DFT results

4H-SiC (space group #186), pair made of a chlorine substitutional on carbon and a vanadium substitutional on silicon, on the quasi-cubic site of C and the quasi-cubic site of Si, net spin 2 μB at charge +2 and 3 μB at charge +1 by r²SCAN (remark: the spin is unsure; such energies were too low in their lab check) → vertical emission energy if radiative (electron capture at charge +2) 0.53 eV, vertical photoionization energy (electron release from charge +1) 1.45 eV, vertical emission energy if radiative (hole capture at charge +1) 1.16 eV, vertical photoionization energy (hole release from charge +2) 2.07 eV
gas-phase silylation MoO2(acac)2 + SiH2Cl2 → MoO2(SiHCl2)(acac) + Hacac, Hacac: acetylacetone (enol), acac: acetylacetonate by transition-state theory with Eckart tunneling on r2SCAN-D4//ωB97X-D3(BJ) (remark: not checked against measurements) → log10 of the rate constant in cm³ molecule⁻¹ s⁻¹ (100 °C, high-pressure limit) -41.8, log10 of the rate constant in cm³ molecule⁻¹ s⁻¹ (200 °C, high-pressure limit) -36.2, log10 of the rate constant in cm³ molecule⁻¹ s⁻¹ (300 °C, high-pressure limit) -32.6, log10 of the rate constant in cm³ molecule⁻¹ s⁻¹ (400 °C, high-pressure limit) -30.0
bare monoclinic HfO2(001), N atom (in C4H13N2Si; bonded to 2 C and Si) of reacted SiH(NMe2)3 (split into C4H13N2Si (on Hf and O) and C2H6N (on Hf)), coverage 0.95 per nm² by r2SCAN ΔSCF on r2SCAN+rVV10 geometries (remark: not checked against measurements; the surface is metastable, as it has a lower form; other products may be lower) → core-level N 1s binding-energy shift (relative to N bonded to 2 C and Si in gaseous SiH(NMe2)3) 0.29 eV, initial-state part of the N 1s shift (relative to N bonded to 2 C and Si in gaseous SiH(NMe2)3) 1.24 eV, final-state (screening) part of the N 1s shift (relative to N bonded to 2 C and Si in gaseous SiH(NMe2)3) -0.95 eV
surface Al(CH₃)₃ splitting into Al(CH₃)₂ and CH₃, all adsorbed, on Al/Rh-terminated RhAl(110) precovered with 5.9 Cl per nm², simulation cell of 1.01 nm² in the surface plane by harmonic transition-state theory on optB88-vdW//rev-vdW-DF2 (remark: the same calculation in rev-vdW-DF2 missed its lab check on clean surfaces' barriers; the layer rearranges into a higher form than its reference, and a lower one may exist) → log10 of the forward rate constant in s⁻¹ (200 °C) 12.2, log10 of the forward rate constant in s⁻¹ (300 °C) 12.4, log10 of the forward rate constant in s⁻¹ (400 °C) 12.6, log10 of the backward rate constant in s⁻¹ (300 °C, per site at unit coverages) 8.2, log10 of the reaction probability per collision from the gas (300 °C, if the layer doesn't block it) -0.8
Al8SbAs7 (space group F-43m), Mo on Al's site, an ordered alloy, on the 16e site with 3 As + 1 Sb neighbours at a mean 2.49 Å by HSE → distance from the Mo atom to its nearest neighbour, As (charge +1) 2.47 Å, displacement of the Mo atom from the lattice site (charge +1) 0.11 Å, distance from the Mo atom to its nearest neighbour, As (charge 0) 2.50 Å, displacement of the Mo atom from the lattice site (charge 0) 0.22 Å, distance from the Mo atom to its nearest neighbour, As (charge -1) 2.55 Å, displacement of the Mo atom from the lattice site (charge -1) 0.21 Å
an O vacancy near the interface of amorphous SiO2 on rutile SnO2(101), 1.9 Å into the rutile SnO2 from interface 1, total charge +1, reaction: H in the O vacancy → the vacancy + H on a nearby anion by HISS (remark: one path at one site in one model; a route with other bond changes is lower; not checked against measurements) → forward barrier 2.41 eV, reverse barrier 2.52 eV
amorphous Al₂O₃ film on amorphous InGa₃Zn₂O₈, O atom (bonded to 1 H at 0.97 Å, 1 Ga at 1.95 Å and 2 Zn at 2.02 to 2.10 Å; bonded to the added H; 2.4 Å into the amorphous InGa3Zn2O8 from the interface) at W on Ga's site with added H (charge +4; 2.5 Å into the amorphous InGa3Zn2O8 from the interface) in a stack by r2SCAN ΔSCF on HSE06 geometries (remark: atoms' shifts narrowly missed their lab check; one small model of the interface; includes a wider rearrangement of the stack; an unsure alignment; a lower structure may be missing) → core-level O 1s binding-energy shift (relative to the mean line inside the amorphous InGa3Zn2O8 without the defect) 2.90 eV
amorphous TeO2, reaction Te-O + H2O → Te-OH + H-O of one molecule with one Te-O bond, at one 2.02 Å bond picked as typical, with the attacked Te bonded to 4 O, and the leaving O to 2 Te at an angle of 119° to the bond by r2SCAN+rVV10 (remark: this method missed its lab check on reaction energies; a learned potential made the glass; the attacked bond doesn't fully break) → free energy of reaction (each gas at 1 bar, 25 °C) 0.90 eV, free energy of reaction (each gas at 1 bar, 400 °C) 1.53 eV, free energy of reaction (each gas at 1 bar, 900 °C) 2.32 eV
a-InZnO (In:Zn = 1:1), Zn atom (bonded to 4 O at 1.92 to 2.02 Å) (the higher in coupling of 2 such), melt-quench model no. 7, without defects by r2SCAN with semicore states (remark: such values missed their lab check; a learned potential made the glass) → quadrupole coupling C_Q of ⁶⁷Zn 25.9 MHz
a-InGaZnO₄ cooled at a rate of 3 × 10¹² K/s, Zn atom (bonded to 4 O; 2.15 Å from the defect) at an O vacancy (charge +2; the missing O was bonded to 2 In and 2 Zn; nearest metals Zn at 2.1 Å, In at 2.2 Å, In at 2.3 Å, Zn at 2.5 Å and Ga at 2.7 Å) by r²SCAN (remark: not checked against measurements; a learned potential made the glass; includes a lasting rearrangement of the glass; without the cell's charged background, about 0.2 eV higher per unit of positive charge; with the core hole its sign may differ) → initial-state Zn 1s binding-energy shift (relative to its element's mean in the defect-free film) 0.07 eV, initial-state Zn 1s binding-energy shift (relative to the same atom without the defect) -0.07 eV
amorphous HfO₂ film on amorphous InGaZnO₄, added Si atom (bonded to 4 O at 1.59 to 1.67 Å; 3.4 Å into the amorphous InGaZnO4 from the interface) at Si on Ga's site with added H (charge +2; 2.6 Å into the amorphous InGaZnO4 from the interface) in a stack by HSE06 ΔSCF (remark: atoms' shifts narrowly missed their lab check; one small model of the interface; includes a wider rearrangement of the stack) → core-level Si 2p binding energy (from the valence band maximum of amorphous InGaZnO4, calibrated to one measured line) 100.10 eV
reaction Ni(EtCp)2* → Ni(cyclo[C(CHCH3)CHCHCHCH])(EtCp)* + H* on Ni/Si-terminated NiSi(010) (axes b < a < c) by rev-vdW-DF2 (remark: this method puts whole depositions too far uphill; an adsorbate's ring lies on the surface, and has nearly left its metal) → reaction energy (each species adsorbed separately) -1.39 eV